First-principles data

With rev-vdW-DF2//r2SCAN+rVV10, we obtain for the reaction Ge2H6(g) → GeH3* + GeH3* (dissociative adsorption) at two neighbouring atoms of a step's edge (bare Si and bare Si) on otherwise H-terminated Si(001)-(2×1) with nonrebonded SB steps (4.73 nm² slab cell) (remark: not checked against measurements) an energy of adsorption before reaction, with negative values for bound states of -0.38 eV and an E_rxn (product vs. separated reactants) of -2.43 eV.
Calculations on a Ga atom (bonded to 5 O; 3.09 Å from the defect) at an O vacancy with one H 4.2 Å away (charge -1; as H on metal; the missing O was bonded to 2 In and 1 Zn; the metals nearest to the vacant site are In at 1.6 Å, In at 1.8 Å, Zn at 2.2 Å, Zn at 2.6 Å and In at 3.4 Å) in amorphous InGaZnO4 of low density (5.24 g/cm³) with LAK on r2SCAN geometries (remark: such values missed their lab check; a learned potential made the glass; metals trap two of the electrons, and in HSE06 such forms are almost never as stable as charge +1) yield a ⁷¹Ga quadrupole coupling constant (C_Q) of 12.5 MHz.
Calculations on W in an interstitial position in zinc-blende Si₀.₅Ge₀.₅ (an ordered alloy, charge +1, spin 1/2, about C3v symmetry, nucleus: Si with 4 Ge at 2.40 to 2.41 Å, 6.04 Å from the atom with the most spin, mean of 3 alike) with HSE06 (remark: sensitive to the k-mesh; the isotropic part lacks core polarization) yield a Fermi-contact hyperfine coupling a for silicon-29 of -6.05 MHz and a silicon-29 dipolar hyperfine coupling constant (A∥ − A_iso)/2 of -1.04 MHz.
With r2SCAN-D4//ωB97X-D3(BJ), we obtain for the gas-phase dissociative ionization e⁻ + NbF5(NMe3) → NbF5 + NMe3⁺ + 2 e⁻ (remark: not checked against measurements) a thermochemical threshold at 0 K of 8.71 eV.
With PBEsol, we obtain for the band of the umbrella of CH3 bonded to three Mo (one mode per cell) at the reacting site after the step Pt(MeCp)Me3 → Pt(MeCp)Me2* + Me* on clean Mo(110) (lateral cell size 1.1 nm²) (remark: not checked against measurements; other bonds also changed, which the equation doesn't show; the product may have lower forms) an absolute IR intensity A per cell (E-field perpendicular to the surface) of 7.3 km/mol.
With rev-vdW-DF2, we obtain for CH₂ adsorbed on the ZrAl₃(110) surface, D0₂₃ structure, Al-terminated (remark: this method missed its lab check) a formation energy referenced to gas-phase CH₄ and H₂ of 0.37 eV.
With rev-vdW-DF2, we obtain for an ordered monolayer of the silanetriol C11H27NO3Si (O-H* + R-Si(OH)3 → O-Si(OH)2R* + H2O, R = 11-aminoundecyl) on α-Al₂O₃(0001) (hydroxylated, 15.3 μ-OH/nm²) (grafting density 5.11 molecules/nm², 1 per simulation cell) (remark: this kind of calculation missed its lab check; such tilts were far too large; the silanes aren't cross-linked) a chain tilt angle from the surface normal of 2 deg.
Calculations on Be on Al's site next to O on N's site in wurtzite AlN in P63mc (charge 0, atom: O with 3 Al at 1.84 to 1.86 Å, part of the defect) with HSE06 ΔSCF on r2SCAN geometries (remark: such values missed their lab check) yield an O 1s core-level binding energy shift relative to substitutional O on the N site in charge state +1 of -1.47 eV.
With LC-ωPBE-D3(BJ)/SMD//B3LYP-D4 with no outer waters, we obtain for the aqueous conversion of [Sr(NH2OH)(OH)(H2O)6]⁺ (dodecahedral, singlet, ligand bound by 1 amine N, protonated at O on N) to [Sr(NH2O)(H2O)6]⁺ (capped octahedral, singlet, ligand bound by 1 O on N) (balanced by liquid water; ligand, in any protonation state: hydroxylamine) (remark: not checked against measurements) a ΔG°(25 °C) of 16.4 kJ/mol.
With DD-RSH-CAM, we obtain for Rh substituting for Al in ordered In₀.₂₅Al₀.₇₅P in P4̄3m, #215 (ordered phase of the alloy) a nearest-neighbour distance dNN of Rh (neighbour: P), charge -1 of 2.38 Å, a Rh off-site displacement, q = -1 of 0.00 Å, a nearest-neighbour distance dNN of Rh (neighbour: P), charge -2 of 2.37 Å and a Rh off-site displacement, q = -2 of 0.16 Å.
Calculations on an isolated In adatom on clean β-Si₃N₄(0001) with r2SCAN+rVV10 (remark: this method missed its lab check on barriers; the adatom is metastable, as it's lower once it enters or rearranges the surface; the surface is metastable, as it has a lower form) yield a lowest hopping diffusion barrier of 0.485 eV.
Calculations on Ti substituting for Hf adjacent to F substituting for O in HfO₂ in Pca2₁, #29 (charge -1, spin 1, on the O site with 3 Hf at a mean 2.10 Å, about C1 symmetry, nucleus: O with 3 Hf at 2.09 to 2.18 Å and 1 Ti at 2.23 Å, 2.23 Å from the atom with the most spin) with r2SCAN on HSE06 geometries (remark: the electron may be partly the host's own; in a test radical the isotropic part was over 25% off the all-electron value) yield an a_iso(¹⁷O) of -0.70 MHz and an electron–nuclear dipolar coupling constant T for ¹⁷O (A∥ = A_iso + 2T) of 0.95 MHz.
With rev-vdW-DF2, we obtain for atomic H adsorbed on Ni/Si-terminated NiSi(111) precovered with 1.3 (EtCp) per nm² (simulation cell of 1.54 nm² in the surface plane) a q_Bader(ads) of -0.64 e, a work function shift upon adsorption of 0.04 eV and a maximum harmonic vibrational wavenumber of the adsorbate of 2011 1/cm.
With BEEF-vdW on rev-vdW-DF2 geometries, we obtain for an ordered monolayer of the phosphonic acid C4H11O3P (R-PO(OH)2 → RPO3* + H2, R = butyl) on clean Ta(110) (grafting density 4.35 molecules/nm², 1 per simulation cell) (remark: not checked against measurements) a monolayer formation energy per molecule from the uncoated substrate and the vapor (negative values favorable) of -3.78 eV and a work function of the bare surface of 5.01 eV.
With r2SCAN molecular dynamics, we obtain for one impact of a neutral 25 eV Kr atom on monolayer of WSe2 (incident along the normal, aimed at a point 0.1 Å from the highest W atom, on a line that passes 1.84 Å from Se at the top and 1.87 Å from Se at the top, slab at 0 K, depths below the host's highest atom, negative above it) (remark: one trajectory, not a mean) an instantaneous projectile kinetic energy (t = 1.3 fs) of 25.03 eV, an instantaneous projectile kinetic energy (t = 9.8 fs) of 24.91 eV, an instantaneous projectile kinetic energy (t = 18.5 fs) of 23.96 eV, an instantaneous projectile kinetic energy (t = 27.5 fs) of 20.05 eV, an instantaneous projectile kinetic energy (t = 38 fs) of 10.44 eV and an instantaneous projectile kinetic energy (t = 40.7 fs) of 8.04 eV.
With ωB97X-D3(BJ), we obtain for the Ta(CH₃O)₅ + O → Ta(CH₃O)₄(HCHO) + OH abstraction transition state in the gas phase (triplet pathway) a d(C–H) of the breaking bond of 1.20 Å, a Mayer bond order of the breaking C–H bond of 0.72, a bond-forming O···H distance of 1.43 Å and a Mayer bond order of the developing oxygen–hydrogen bond of 0.27.
Calculations on the gas-phase protolysis Ru(C2H5)Cp(CO)2 + CH3OH → Ru(CH3O)Cp(CO)2 + C2H6 with transition-state theory with Eckart tunneling on ωB97M-V//ωB97X-D3(BJ) (remark: this method missed its lab check on rates; part of the path wasn't followed, so the barrier may be higher) yield a log10 k_HPL at 100 °C (k in cm³/molecule/s) of -36.3, a log10 k_HPL at 200 °C (k in cm³/molecule/s) of -31.9, a log10 k_HPL at 300 °C (k in cm³/molecule/s) of -29.0 and a log10 k_HPL at 400 °C (k in cm³/molecule/s) of -26.9.
With r2SCAN with HSE06 band edges, we obtain for Ce on Ga's site in GaAl3P4 in P-43m (an ordered alloy, in the growth that favours it most, with chemical potentials relative to the elements of -2.51 eV for Ce and 0 eV for Ga) (remark: not converged with the cell's size; the defect may not keep this charge in a larger cell; not checked against measurements) an energy of formation for net charge +2 with the electron chemical potential at the VBM of 2.68 eV.
With LDA, we obtain for La/Na co-substituted Sr₅Ti₄O₁₃ (Ruddlesden-Popper phase, 1 La and 1 Na replacing Sr in 2 f.u.) (minimum-energy arrangement found, unstressed, space group C2, Ruddlesden-Popper parent axes a ≤ b) (remark: not checked against measurements; functionals disagree on whether it's polar; the cell is polar, so this may be a frozen ferroelectric's response; its symmetry isn't settled; includes local shifts around the defects) a P_ion (formal charges) of 6.2 μC cm⁻².
With r2SCAN-D4//ωB97X-D3(BJ), we obtain for the gas-phase dissociation Sb(NEtMe)2(OH) → Sb(NEtMe)2 + OH (remark: not checked against measurements) a ΔE_diss(0 K) of 3.54 eV.
Calculations on Sc on Si's site next to interstitial H in 4H-SiC in P63mc (4H polytype, charge -2, on the Si site with 4 C at 1.88 to 1.89 Å, atom: C with 3 Si at 1.80 to 1.83 Å and 1 Sc at 2.13 Å, 2.1 Å from the defect) with PBEsol ΔSCF on r2SCAN geometries (remark: such values missed their lab check) yield a carbon 1s core-electron binding energy minus its value at the same site in the defect-free lattice of -1.84 eV and a C 1s BE shift referenced to the mean over C sites in the pristine host of -1.87 eV.
With r2SCAN, we obtain for a Ga atom (bonded to 5 O; 3.78 Å from the defect) at an O vacancy holding one H (charge -1; as H on metal; the missing O was bonded to 3 Ga; nearest metals Ga at 1.9 Å, Ga at 2.0 Å, Ga at 2.5 Å, Ga at 2.9 Å and Zn at 3.0 Å) in amorphous GaZnO_x (Ga/Zn = 5/1) (remark: such values missed their lab check; a learned potential made the glass; metals trap two of the electrons; includes a lasting rearrangement of the glass; the sign means little, as η is near 1) a ⁷¹Ga quadrupole coupling constant (C_Q) of 15.0 MHz and a η (EFG) of 0.96.
Calculations on the reaction Mg-O + NH3 → Mg-NH2 + H-O of one molecule with one Mg-O bond in amorphous-phase CaMgSi₂O₆ (at one 2.01 Å bond picked for a low transition state, with the attacked Mg bonded to 4 O, and the leaving O to 1 Si, 2 Mg and 1 Ca at angles of 87°, 113° and 126° to the bond) with r2SCAN on r2SCAN+rVV10 geometries (remark: not checked against measurements; a learned potential made the glass; other bonds change too; the search is unsure in glasses with a metal) yield an energy of the pre-reaction complex relative to the gas-phase molecule and the bare glass of -0.23 eV.
With rev-vdW-DF2, we obtain for Al atom adsorbed on Rh(111) at an Al precoverage of 11.9 nm⁻² (simulation cell of 1.01 nm² in the surface plane) (remark: the surface itself rearranges; the layer rearranges into a higher form than its reference, and a lower one may exist; the search may have missed a lower arrangement of the layer) a shortest interfacial Al–Rh bond, adsorbate Al to surface Rh of 2.48 Å and a shortest Al-Al bond length at the adsorbate/surface interface of 2.70 Å.